a shorted capacitor of wurtzite AlN (0001) on Pt(111) and under Ti-ended TiN(111), 8 cation planes thick, fcc Pt and rock-salt TiN strained to fit the film, abrupt single-domain model, polarized away from the top interface, at the interface that the polarization points toward by r2SCAN+rVV10 (remark: not checked against measurements) → surface density of contacts between the film's Al and the electrode's Pt 24.0 per nm², length of the shortest contact between aluminum in the film and platinum in the electrode 2.55 angstrom, mean contact distance between the film's aluminum and the electrode's platinum atoms 2.70 angstrom